Calculated properties

With PBEsol Born charges, we obtain for the cell's unreacted O-H bonds (5, held in place) around the step O-H* + SiH3(NiPr2) → O-SiH3* + HNiPr2 on (101) surface of α-cristobalite SiO$_{2}$ with 4.9 Q³ silanols/nm² (1.6 nm² cell) (remark: not checked against measurements; rough, from few k-points) a summed infrared intensity of their stretches (before the step, field normal to the surface) of 34 km/mol.
With PBEsol Born charges, we obtain for the cell's unreacted Si-H bonds (8, held in place) around the step BH3(g) → BH2* + H* (at two bonded surface atoms (bare Si and bare Si)) on otherwise H-saturated Si(110) surface (1.3 nm² cell) (remark: not checked against measurements; the product may have lower forms; rough, from few k-points) a summed infrared intensity of their stretches (after the step, field normal to the surface) of 53 km/mol.